Compound  Case  Theory  Remark  Result
polar orthorhombic (Pca21) Hf0.5Zr0.5O2 with Y on 6.25% of the cation sites and Ta on 6.25% of the cation sites  stress-free, one quasi-random Hf14Zr14Y2Ta2O64 cell, single domain, axis 1 the long one and 3 along the polarization as counted from fluorite  r2SCAN  not checked against measurements  piezoelectric strain coefficient d33 -1.8 pm/V; piezoelectric strain coefficient d31 -4.3 pm/V; piezoelectric strain coefficient d32 -2.1 pm/V; piezoelectric strain coefficient d15 -3.6 pm/V; piezoelectric strain coefficient d24 7.9 pm/V; thin-film piezoelectric coefficient d33,f along c, substrate-clamped -3.71 pm/V
Pca2_1 ZrO₂:(La,Ge) with 6.25% La and 3.12% Ge on the cation sublattice and 1.56% charge-compensating V_O on the O sublattice  zero stress, single Zr₂₉La₂GeO₆₃ SQS, single domain, axis 1 ∥ long axis, axis 3 ∥ P (fluorite reference)  r2SCAN  not checked against measurements; uncertain, as one strain is very soft  piezoelectric strain coefficient d33 -1.1 pm/V; piezoelectric strain coefficient d31 -2.5 pm/V; piezoelectric strain coefficient d32 -3.2 pm/V; piezoelectric strain coefficient d15 7.2 pm/V; piezoelectric strain coefficient d24 10.7 pm/V
polar orthorhombic (Pca21) HfO2 with La on 12.5% of the cation sites and Nb on 12.5% of the cation sites  stress-free, one quasi-random Hf24La4Nb4O64 cell, single domain, axis 1 the long one and 3 along the polarization as counted from fluorite  r²SCAN+rVV10  not checked against measurements  piezoelectric strain coefficient d33 -8.4 pm/V; piezoelectric strain coefficient d31 -11.6 pm/V; piezoelectric strain coefficient d32 1.0 pm/V; piezoelectric strain coefficient d15 -5.2 pm/V; piezoelectric strain coefficient d24 11.0 pm/V; thin-film piezoelectric coefficient d33,f along c, substrate-clamped -10.23 pm/V
polar orthorhombic (Pca21) HfO₂ with Al on 6.25% of the cation sites and Ta on 6.25% of the cation sites  zero stress, single Hf₂₈Al₂Ta₂O₆₄ SQS, single domain, axis 1 ∥ long axis, axis 3 ∥ P (fluorite reference)  r²SCAN+rVV10  not checked against measurements  piezoelectric strain coefficient d33 -2.0 pm/V; piezoelectric strain coefficient d31 -5.6 pm/V; piezoelectric strain coefficient d32 -1.7 pm/V; piezoelectric strain coefficient d15 -4.8 pm/V; piezoelectric strain coefficient d24 7.3 pm/V; thin-film piezoelectric coefficient d33,f along c, substrate-clamped -3.88 pm/V
polar orthorhombic (Pca21) Hf0.5Zr0.5O2 with Gd on 3.12% of the cation sites, Ga on 3.12% of the cation sites and compensating vacancies on 1.56% of the O sites  stress-free, one quasi-random Hf15Zr15GdGaO63 cell, single domain, axis 1 the long one and 3 along the polarization as counted from fluorite  r²SCAN+rVV10  not checked against measurements  piezoelectric strain coefficient d33 -1.9 pm/V; piezoelectric strain coefficient d31 -1.6 pm/V; piezoelectric strain coefficient d32 -2.5 pm/V; piezoelectric strain coefficient d15 -1.5 pm/V; piezoelectric strain coefficient d24 10.4 pm/V; thin-film piezoelectric coefficient d33,f along c, substrate-clamped -3.22 pm/V
Zn and Sn co-doped wurtzite GaN (12.5% and 12.5% of cation sites, respectively)  single-domain, fully relaxed Ga₃₆Zn₆Sn₆N₄₈ supercell, one special quasi-random structure  LDA  the same calculation in r2SCAN+rVV10 missed its lab check  piezoelectric strain coefficient d33 3.8 pm/V; piezoelectric strain coefficient d31 -1.9 pm/V; piezoelectric strain coefficient d15 -4.2 pm/V; thin-film piezoelectric coefficient d33,f along c, substrate-clamped 2.68 pm/V
wurtzite Al₀.₇₅Sc₀.₂₅N doped with 4.17% Gd on the cation sites  single-domain, fully relaxed Al₃₄Sc₁₂Gd₂N₄₈ supercell, one special quasi-random structure  r²SCAN+rVV10  this method missed its lab check  piezoelectric strain coefficient d33 14.9 pm/V; piezoelectric strain coefficient d31 -5.7 pm/V; piezoelectric strain coefficient d15 -3.1 pm/V; thin-film piezoelectric coefficient d33,f along c, substrate-clamped 8.95 pm/V
Pca2₁ HfO₂ with 12.5% Tb on cation sites, compensated by vacancies on 3.12% of O sites  zero stress, single Hf₂₈Tb₄O₆₂ SQS, single domain, axis 1 ∥ long axis, axis 3 ∥ P (fluorite reference)  PBEsol  not checked against measurements  piezoelectric strain coefficient d33 -1.2 pm/V; piezoelectric strain coefficient d31 3.0 pm/V; piezoelectric strain coefficient d32 -3.5 pm/V; piezoelectric strain coefficient d15 5.6 pm/V; piezoelectric strain coefficient d24 9.5 pm/V; thin-film piezoelectric coefficient d33,f along c, substrate-clamped -1.49 pm/V
polar orthorhombic (Pca21) ZrO2 with N on 3.12% of the anion sites and H on 3.12% of the anion sites  cell and ions relaxed to zero stress, Zr₃₂O₆₀N₂H₂ cell, single-domain state, 1 along the long axis, 3 along P measured from the fluorite phase  HSE06  not checked against measurements  piezoelectric strain coefficient d33 -0.7 pm/V; piezoelectric strain coefficient d31 -3.7 pm/V; piezoelectric strain coefficient d32 -2.6 pm/V; piezoelectric strain coefficient d15 -3.4 pm/V; piezoelectric strain coefficient d24 6.9 pm/V; thin-film piezoelectric coefficient d33,f along c, substrate-clamped -2.48 pm/V
wurtzite GaN with Mg on 4.17% of the cation sites and Si on 4.17% of the cation sites  stress-free, one quasi-random Ga44Mg2Si2N48 cell, single domain  r2SCAN  the same calculation in r2SCAN+rVV10 missed its lab check  piezoelectric strain coefficient d33 2.6 pm/V; piezoelectric strain coefficient d31 -1.3 pm/V; piezoelectric strain coefficient d15 -3.0 pm/V; thin-film piezoelectric coefficient d33,f along c, substrate-clamped 1.92 pm/V
wurtzite AlN with Mg and Zr substituting for 25% and 25% of all cations, respectively, and occupying entire [0001] cation columns  σ = 0, Al₂₄Mg₁₂Zr₁₂N₄₈ supercell, monodomain  r2SCAN  the same calculation in r2SCAN+rVV10 missed its lab check  piezoelectric strain coefficient d33 21.8 pm/V; piezoelectric strain coefficient d31 -7.7 pm/V; piezoelectric strain coefficient d15 -2.2 pm/V; thin-film piezoelectric coefficient d33,f along c, substrate-clamped 13.28 pm/V
wurtzite GaN doped with 33.3% Lu on the cation sites  single-domain, fully relaxed Ga₃₂Lu₁₆N₄₈ supercell, one special quasi-random structure  HSE06  the same calculation in r2SCAN+rVV10 missed its lab check  piezoelectric strain coefficient d33 13.5 pm/V; piezoelectric strain coefficient d31 -5.5 pm/V; piezoelectric strain coefficient d15 -3.8 pm/V; thin-film piezoelectric coefficient d33,f along c, substrate-clamped 7.69 pm/V
Sr and Sn co-doped wurtzite AlN (12.5% and 12.5% of cation sites, respectively)  single-domain, fully relaxed Al₃₆Sr₆Sn₆N₄₈ supercell, one special quasi-random structure  r²SCAN+rVV10  this method missed its lab check  piezoelectric strain coefficient d33 5.6 pm/V; piezoelectric strain coefficient d31 -2.6 pm/V; piezoelectric strain coefficient d15 -4.5 pm/V; thin-film piezoelectric coefficient d33,f along c, substrate-clamped 3.83 pm/V
Pca2₁ Hf₀.₅Zr₀.₅O₂ with 9.38% Cd on cation sites, compensated by vacancies on 4.69% of O sites  zero stress, single Zr₁₅Hf₁₄Cd₃O₆₁ SQS, single domain, axis 1 ∥ long axis, axis 3 ∥ P (fluorite reference)  r²SCAN+rVV10  not checked against measurements; the polar phase is strongly distorted; a more distorted form of the stress-free polar phase is lower; functionals disagree widely  piezoelectric strain coefficient d33 -1.4 pm/V; thin-film piezoelectric coefficient d33,f along c, substrate-clamped -1.52 pm/V
wurtzite GaN with Sr on 4.17% of the cation sites and Sn on 4.17% of the cation sites  stress-free, one quasi-random Ga44Sr2Sn2N48 cell, single domain  r²SCAN+rVV10  this method missed its lab check  piezoelectric strain coefficient d33 3.3 pm/V; piezoelectric strain coefficient d31 -1.7 pm/V; piezoelectric strain coefficient d15 -3.9 pm/V; thin-film piezoelectric coefficient d33,f along c, substrate-clamped 2.38 pm/V
La-substituted wurtzite ZnO (cation-site fraction 8.33%) with compensating cation vacancies (cation-site fraction 4.17%)  single-domain, fully relaxed Zn₄₂La₄O₄₈ supercell, one special quasi-random structure  r2SCAN  the same calculation in r2SCAN+rVV10 missed its lab check  piezoelectric strain coefficient d33 11.5 pm/V; piezoelectric strain coefficient d31 -5.5 pm/V; piezoelectric strain coefficient d15 -8.8 pm/V; thin-film piezoelectric coefficient d33,f along c, substrate-clamped 6.28 pm/V
Pca2₁ ZrO₂ with 3.12% Pb on cation sites, compensated by vacancies on 1.56% of O sites  zero stress, single Zr₃₁PbO₆₃ SQS, single domain, axis 1 ∥ long axis, axis 3 ∥ P (fluorite reference)  HSE06  not checked against measurements  piezoelectric strain coefficient d33 -1.2 pm/V; piezoelectric strain coefficient d31 -4.5 pm/V; piezoelectric strain coefficient d32 -3.2 pm/V; piezoelectric strain coefficient d15 -4.3 pm/V; piezoelectric strain coefficient d24 7.3 pm/V; thin-film piezoelectric coefficient d33,f along c, substrate-clamped -3.38 pm/V
Ca and Ti co-doped wurtzite Al₀.₆₇Sc₀.₃₃N (4.17% and 4.17% of cation sites, respectively)  single-domain, fully relaxed Al₂₈Sc₁₆Ti₂Ca₂N₄₈ supercell, one special quasi-random structure  r²SCAN+rVV10  this method missed its lab check  piezoelectric strain coefficient d33 27.4 pm/V; piezoelectric strain coefficient d31 -9.9 pm/V; piezoelectric strain coefficient d15 -2.6 pm/V; thin-film piezoelectric coefficient d33,f along c, substrate-clamped 13.55 pm/V
w-GaN with Ca at 12.5% of the metal sites and charge-balancing vacancies at 4.17% of the N sites  single-domain, fully relaxed Ga₄₂Ca₆N₄₆ supercell, one special quasi-random structure  r²SCAN+rVV10  this method missed its lab check; the gap is narrow, which makes responses unsure  piezoelectric strain coefficient d33 6.3 pm/V; piezoelectric strain coefficient d31 -2.4 pm/V; piezoelectric strain coefficient d15 -4.8 pm/V; thin-film piezoelectric coefficient d33,f along c, substrate-clamped 4.68 pm/V
Ti-substituted wurtzite ZnO (cation-site fraction 2.08%) with compensating cation vacancies (cation-site fraction 2.08%)  single-domain, fully relaxed Zn₄₆TiO₄₈ supercell, one special quasi-random structure  LDA  the same calculation in r2SCAN+rVV10 missed its lab check  piezoelectric strain coefficient d33 12.3 pm/V; piezoelectric strain coefficient d31 -6.3 pm/V; piezoelectric strain coefficient d15 -14.3 pm/V; thin-film piezoelectric coefficient d33,f along c, substrate-clamped 5.78 pm/V
wurtzite BeO doped with 4.17% Zn on the cation sites  single-domain, fully relaxed Be₄₆Zn₂O₄₈ supercell, one special quasi-random structure  HSE06  not checked against measurements  piezoelectric strain coefficient d33 0.8 pm/V; piezoelectric strain coefficient d31 -0.5 pm/V; piezoelectric strain coefficient d15 -0.4 pm/V; thin-film piezoelectric coefficient d33,f along c, substrate-clamped 0.63 pm/V
Ga/F co-substituted polar orthorhombic ZrO₂, Ga at 3.12% of the cation sublattice and F at 1.56% of the anion sublattice  zero stress, single Zr₃₁GaO₆₃F SQS, single domain, axis 1 ∥ long axis, axis 3 ∥ P (fluorite reference)  HSE06  not checked against measurements  piezoelectric strain coefficient d33 -1.6 pm/V; piezoelectric strain coefficient d31 -5.4 pm/V; piezoelectric strain coefficient d32 -2.4 pm/V; piezoelectric strain coefficient d15 -5.3 pm/V; piezoelectric strain coefficient d24 7.9 pm/V; thin-film piezoelectric coefficient d33,f along c, substrate-clamped -3.65 pm/V
polar orthorhombic (Pca21) ZrO₂ with La on 3.12% of the cation sites and Ta on 3.12% of the cation sites  zero stress, single Zr₃₀LaTaO₆₄ SQS, single domain, axis 1 ∥ long axis, axis 3 ∥ P (fluorite reference)  HSE06  not checked against measurements  piezoelectric strain coefficient d33 -1.9 pm/V; piezoelectric strain coefficient d31 -5.9 pm/V; piezoelectric strain coefficient d32 -2.1 pm/V; piezoelectric strain coefficient d15 -4.5 pm/V; piezoelectric strain coefficient d24 7.7 pm/V; thin-film piezoelectric coefficient d33,f along c, substrate-clamped -4.02 pm/V
wurtzite AlN doped with 4.17% Er on the cation sites  single-domain, fully relaxed Al₄₆Er₂N₄₈ supercell, one special quasi-random structure  PBEsol  the same calculation in r2SCAN+rVV10 missed its lab check  piezoelectric strain coefficient d33 7.0 pm/V; piezoelectric strain coefficient d31 -2.9 pm/V; piezoelectric strain coefficient d15 -3.4 pm/V; thin-film piezoelectric coefficient d33,f along c, substrate-clamped 5.04 pm/V